1. SnBr₂ [Pnma], anion: Br: r²SCAN+rVV10 energy change on hydrolysis to give HBr 0.60 eV per H₂O